Crystal & Case & Method & Remark & Magnetic moment per atom [Bohr magnetons per atom] & experiment \\
\hline
rhombohedral LaFeO3 & uniaxial [11-20] strain of +1% & PBEsol & doubtful: the cells may differ in a second way, such as a distortion that only some of them made, so their differences needn't come from the stated change & 0.59 & unstrained LaFeO3 (orthorhombic perovskite, Pnma): saturation moment per atom 0.0088 μB (single crystal, in a saturating field, weak ferromagnetic moment of canted antiferromagnet, bulk) \\